{"formula": "H₂ on Ir(111) with 1.2 preadsorbed MeCp ligands per nm²", "case": "lateral cell area: 1.61 nm²", "xc": "optB88-vdW//rev-vdW-DF2", "remark": "the same calculation in rev-vdW-DF2 missed its lab check on clean surfaces; the clean surface's cell may differ in width", "change in E_ads with respect to the pristine surface (positive = less strongly bound) [eV]": -0.05}
{"formula": "slab model of the monoclinic Hf₀.₅Zr₀.₅O₂ (001) surface (P21/c, free-standing, 2 cation layers)", "case": "layer-by-layer Hf/Zr alternation, 2 O per surface exchanged for F (2 F per O) in a 27 Å² cell", "xc": "r2SCAN+rVV10", "remark": "not checked against measurements", "cation interlayer relaxation Δd_1,2 vs. bulk (counted from the higher-E_vac surface) [%]": 1.4}
{"formula": "gas-phase reaction Cu(acac)2 + HF → CuF(acac) + Hacac", "case": "acac: acetylacetonato", "xc": "ωB97M-V//PBE0-D3(BJ)", "remark": "not checked against measurements", "ΔrH(298 K) [kJ mol⁻¹]": 71.6, "reaction free energy at 298 K and 1 bar [kJ mol⁻¹]": 52, "reaction free energy at 500 K and 1 bar [kJ mol⁻¹]": 38, "reaction free energy at 700 K and 1 bar [kJ mol⁻¹]": 24}
{"formula": "initially unpassivated molybdenum (110) surface with sulfur adsorbed to an areal density of 4.8 atoms/nm²", "case": "removal of one surface atom as Mo(g), A = 0.84 nm² per surface cell", "xc": "rev-vdW-DF2//r2SCAN+rVV10", "remark": "not checked against measurements; an upper bound", "lowest-energy removal cost among the sites examined, any ligands taken off the surface [eV]": 7.85}
{"formula": "the gas-phase dissociative electron attachment e⁻ + RhO(OH) → RhO + OH⁻", "xc": "CCSD(T)//ωB97X-D3(BJ)", "remark": "not checked against measurements; some of this molecule's thresholds have a large triples correction", "thermodynamic energy threshold E_thr at 0 K [eV]": 1.46}
{"formula": "Si–N bond cleavage in the silicon oxynitride cluster model Si(OSiH₃)₂(NH₂)-NHSiH₃ by F⁻ in aqueous solution", "case": "associative pathway, 3 additional explicit waters, etchant concentration 1 mol/L", "xc": "B3LYP-D4/C-PCM", "remark": "this method missed its lab check; ωB97M-V's Si-N barriers are far below those from measured etch rates", "ΔG at 25 °C from the lower to the upper of the two points defining the ωB97M-V barrier [kJ mol⁻¹]": 105.7}
{"formula": "first transition state in the aqueous cleavage of the Ge-H bond of Ge(GeH3)2F-H (a cluster model of germanium) by OH⁻", "case": "3 further explicit waters, etchant at 1 mol/L, associative path; at this point: Ge-O forms and 2 H transfers", "xc": "ωB97M-V/SMD//B3LYP-D4", "Wiberg bond index of the Ge–H bond to the leaving group": 0.94, "IAO-derived charge of the germanium center [e]": 0.61, "IAO-derived partial atomic charge on the H being displaced [e]": -0.09, "Ge-O Wiberg bond order (forming bond)": 0.15}
{"formula": "c-silicon", "case": "Al(Si)-Crᵢ pair, charge 0, spin 5/2, about C3v symmetry, nucleus: Cr with 9 Si at 2.50 to 2.77 Å and 1 Al at 2.51 Å, part of the defect and with the most spin", "xc": "HSE06", "remark": "transition-metal guests' couplings missed their lab check; the orbital term is left out, and may be large", "A_iso(⁵³Cr) [MHz]": 17.6, "chromium-53 anisotropic hyperfine coupling T (A∥ = a_iso + 2T) [MHz]": -0.04}
{"formula": "a-InGaZnO (In:Ga:Zn = 5:1:3) with one O atom replaced by N", "case": "O site originally coordinated by two Zn (1.91, 1.99 Å) and one In (2.25 Å), Fermi level at the CBM, referenced to ½N₂ and ½O₂", "xc": "DD-PBE0", "remark": "a learned potential made the glass; not checked against measurements, and a related check on crystals missed; one site in one model", "formation energy of the defect in the +1 charge state [eV]": 5.14, "formation energy of the defect in the -1 charge state [eV]": 3.72}
{"formula": "the reaction TaCp(CO)2* → Ta(CO)2* + (Cp)* on Al-terminated Al3Ta(110)", "xc": "harmonic transition-state theory on optB88-vdW//rev-vdW-DF2", "remark": "the same calculation in rev-vdW-DF2 missed its lab check on barriers; a much lower path may exist; DFT didn't follow the whole path", "log10 kf(200 °C) in s⁻¹": -4.2, "log10 kf(300 °C) in s⁻¹": -0.8, "log10 kf(400 °C) in s⁻¹": 1.5, "log10 of the backward rate constant in site⁻¹ s⁻¹ at 300 °C and unit coverages": 6.3}
{"formula": "Pd2Si", "sg": "P-62m", "case": "randomly placed Si vacancies, 5.8 per 100 lattice sites, or 17% of the Si sites", "xc": "PBEsol", "remark": "many defects may have changed form on relaxing; a cell changed shape, which a film might not allow", "crystal density [g/cm³]": 9.70, "relative volume difference from the pristine crystal with the same number of sites (uncertain by 0.5 percentage points or more) [%]": -2.9}
{"formula": "the gas-phase dissociative ionization e⁻ + Pt(CO) → Pt + CO⁺ + 2 e⁻", "xc": "CCSD(T)//ωB97X-D3(BJ)", "remark": "not checked against measurements; includes a large, rough spin-orbit shift; a ground state's spin is unsure", "thermodynamic energy threshold E_thr at 0 K [eV]": 16.86}
{"formula": "the gas-phase dissociative ionization e⁻ + ZrCp(NMe2)2 → Zr(NMe2)2 + Cp⁺ + 2 e⁻", "xc": "B2GP-PLYP-D3(BJ)//ωB97X-D3(BJ)", "remark": "not checked against measurements; a ground state's spin is unsure", "thermodynamic energy threshold E_thr at 0 K [eV]": 12.83}
{"formula": "amorphous phase of InGaZnO₄ (3 K/ps quench)", "case": "Zn atom (bonded to 5 O at 2.03 to 2.18 Å), defect-free, melt-quenched sample 8", "xc": "r2SCAN", "remark": "such values missed their lab check; a learned potential made the glass", "⁶⁷Zn C_Q [MHz]": 22.3, "EFG asymmetry parameter η": 0.06}
{"formula": "2-atom rhenium nucleus on the surface of monolayer WSe₂", "case": "energetically best arrangement flat on the substrate", "xc": "r2SCAN+rVV10", "shortest Re-Re distance in the cluster [Å]": 2.08, "distance to the nearest surface Se atom [Å]": 2.45, "net Bader charge of the cluster [e]": 0.31, "Hirshfeld-partitioned net spin moment on the supported cluster [μ_B]": 1.5, "adhesion energy of the cluster to the support, without cluster relaxation energy (positive = attractive) [eV]": 1.45}
{"formula": "amorphous In-Ga-Zn oxide (In:Ga:Zn = 1:3:2)", "case": "O atom (bonded to 1 In, 1 Ga and 1 Zn at 1.80 to 2.07 Å), defect-free, quenched sample 1", "xc": "r2SCAN", "remark": "such values missed their lab check; a learned potential made the glass", "¹⁷O QCC (C_Q) [MHz]": 3.48, "EFG asymmetry parameter η": 0.52}
{"formula": "amorphous In-Zn mixed oxide with a molar In-to-Zn ratio of 1:1", "case": "In atom (bonded to 6 O at 2.10 to 2.47 Å), defect-free, melt-quenched sample 4", "xc": "r2SCAN", "remark": "such values missed their lab check, which had only other elements; a learned potential made the glass", "quadrupole coupling constant C_Q of ¹¹⁵In [MHz]": 178, "EFG asymmetry parameter η": 0.36}
{"formula": "gas-phase ion-pair dissociation e⁻ + Al(GeH₃)Cl₂ → Al(GeH₃)Cl⁺ + Cl⁻ + e⁻", "xc": "r2SCAN-D4//ωB97X-D3(BJ)", "remark": "not checked against measurements", "thermodynamic energy threshold E_thr at 0 K [eV]": 8.28}
{"formula": "clean CaO(100)", "case": "reaction Ca* + BCl3(g) → [1 B in Ca's place, with 1 Cl adsorbed]* + CaCl2(g) at a top Ca atom (originally bonded to 5 O), A = 1.37 nm² per surface cell", "xc": "HSE06-D3(BJ)//r2SCAN+rVV10", "remark": "not checked against measurements", "conversion-step reaction energy (negative = exothermic) [eV]": -1.19}
{"formula": "gas-phase reaction TiCpI3 → TiCpI2 + I", "xc": "a collision-limit estimate on ωB97M(2)//PBE0-D3(BJ)", "remark": "not checked against measurements", "log10(k∞,max/s⁻¹) at 200 °C": -7.9, "log10(k∞,max/s⁻¹) at 300 °C": -3.3, "log10(k∞,max/s⁻¹) at 400 °C": -0.1}
{"formula": "LaGaO₃ perovskite", "case": "Pnma, fully optimized at zero pressure", "xc": "HSE06 on r2SCAN+rVV10 geometries", "remark": "not checked against measurements", "theoretical energy gap [eV]": 5.50}
{"formula": "bare β-Si3N4(0001)", "case": "band of the rock of CH2 bonded to C and N (mixed with the rock of CH3 bonded to C; 3 modes per cell) at the reacting site after the step Hf(NEtMe)4 → Hf(NEtMe)3* + NEtMe*, 1.5 nm² cell", "xc": "rev-vdW-DF2", "remark": "not checked against measurements; the product may have lower forms", "IR intensity per cell from the dynamic dipole normal to the surface [km/mol]": 2.1}
{"formula": "Ru", "sg": "P63/mmc", "case": "extrinsic stacking fault on (0001)", "xc": "RPBE on r2SCAN geometries", "remark": "not checked against measurements", "fault energy per unit area [mJ/m²]": 904}
{"formula": "the intermediate in the aqueous cleavage of the Sn-O bond of Sn(OH)3-OSn(OH)3 (a cluster model of SnO2) by HCl", "case": "3 further explicit waters, etchant at 1 mol/L, its parts already together, a path on which the metal first binds the new group; at this point: with the bond whole and a new group other than water on the metal", "xc": "B3LYP-D4/C-PCM", "Sn–O(leaving group) distance [Å]": 2.118, "d(Sn–Cl) of the new bond [Å]": 2.438, "angle between the newly bound group and the leaving group at the reaction center [degrees]": 91}
{"formula": "quartz (silica)", "sg": "P3₂21", "case": "Sn(Si)-Hᵢ pair, net charge -1 e", "xc": "r2SCAN", "remark": "such values missed their lab check", "initial-state O 1s core-level binding energy shift relative to the pristine crystal for an atom 1.4 Å from the defect center [eV]": -1.88, "initial-state O 1s core-level binding energy shift relative to the pristine crystal for an atom 1.9 Å from the defect center [eV]": -2.34, "initial-state O 1s core-level binding energy shift relative to the pristine crystal for an atom 2.0 Å from the defect center [eV]": -2.15, "initial-state O 1s core-level binding energy shift relative to the pristine crystal for an atom 2.1 Å from the defect center [eV]": -2.10, "initial-state Si 2p core-level binding energy shift relative to the pristine crystal for an atom 2.8 Å from the defect center [eV]": -1.27, "initial-state ΔEB(Si 2p), defective minus perfect crystal, for a single atom 3.2 Å from the defect centre (lower signed value of 2 site types there) [eV]": -1.47}
{"formula": "an isolated pair of neutral Rh and Os atoms", "case": "lowest electronic state found, spin-unrestricted", "xc": "scalar-relativistic r2SCAN", "N↑ − N↓ at 1.1 Å separation": 1, "N↑ − N↓ at 1.2 Å separation": 1, "N↑ − N↓ at 1.3 Å separation": 1, "N↑ − N↓ at 1.4 Å separation": 1, "N↑ − N↓ at 1.5 Å separation": 1, "N↑ − N↓ at 1.6 Å separation": 1}
{"formula": "amorphous oxide with a metal composition of In:Ga:Zn = 1:1:4", "case": "Ga atom (with a share of the trapped electrons; neighbours O at 1.88, 1.90 and 1.92 Å; nearest metal In at 2.58 Å; 1.55 Å from the defect) at an O vacancy holding one H (charge -1; as H on metal; the missing O was bonded to 1 In and 3 Zn; nearest metals Ga at 1.5 Å, In at 1.8 Å, Zn at 2.5 Å, Zn at 2.6 Å and Zn at 3.3 Å)", "xc": "LAK ΔSCF on r2SCAN geometries", "remark": "not checked against measurements; a learned potential made the glass; metals trap two of the electrons, and in HSE06 such forms are almost never as stable as charge +1; without the cell's charged background, about 0.2 eV higher per unit of positive charge", "Ga 2p XPS binding energy shift vs. the mean over Ga atoms in the defect-free film [eV]": -0.32}
{"formula": "gas-phase reaction Co(acac)3 → Co(acac)2 + acac", "case": "acac: acetylacetonate", "xc": "optB88-vdW//PBE0-D3(BJ)", "remark": "not checked against measurements", "heat of reaction, ΔH, at 298 K [kJ mol⁻¹]": 295.5}
{"formula": "Sn-doped Ta(110) (one substitutional dopant, site 2.2 Å below the surface)", "xc": "rev-vdW-DF2", "z(Sn) − z(top atoms of clean surface) [Å]": -2.28, "off-site relaxation distance of tin [Å]": 0.04, "distance from the tin atom to its nearest tantalum neighbor [Å]": 2.91, "Bader charge on Sn [e]": -0.58, "maximum host-atom displacement [Å]": 0.10}
{"formula": "ZB AlN containing 16.7% strontium and 16.7% zirconium (cation basis)", "case": "zero stress, one Al₃₂Sr₈Zr₈N₄₈ special quasirandom structure (SQS)", "xc": "LDA", "remark": "not checked against measurements", "cell parameter a [Å]": 4.611}
{"formula": "AlAu", "sg": "P2₁/m", "case": "0.2 at.% Au-rich, unit cell with β = 92°", "xc": "PBEsol + transition-state theory with r2SCAN vibrations", "remark": "the same calculation in r2SCAN missed its lab check on diffusion in compounds; a lower path may exist", "Arrhenius activation energy at 300 °C of the net-transport (not tracer) diffusivity of Au (across (001)) [eV]": 1.42, "log10 of the net-transport (not tracer) diffusivity of Au in cm²/s at 100 °C (across (001))": -23.6, "log10 of the net-transport (not tracer) diffusivity of Au in cm²/s at 300 °C (across (001))": -16.9, "log10 of the net-transport (not tracer) diffusivity of Au in cm²/s at 400 °C (across (001))": -15.0}
{"formula": "bare alpha-Al₂O₃ (0001)", "case": "N atom (in C3H8N; bonded to 2 C, and to Al of the surface) of the adsorbed product of the step Hf(NEtMe)4 → Hf(NEtMe)3* + NEtMe*, adsorption density 0.73 nm⁻²", "xc": "PBEsol ΔSCF on r2SCAN+rVV10 geometries", "remark": "not checked against measurements; the product may have lower forms", "N 1s binding energy shift vs. N bound to 2 C and Hf in gaseous TEMAH [eV]": -1.32}